HSE06 run on Li2SnN2 (space group P-3m1, no. 164) finished: calculated smallest direct band-gap energy E_g,dir = 3.44 eV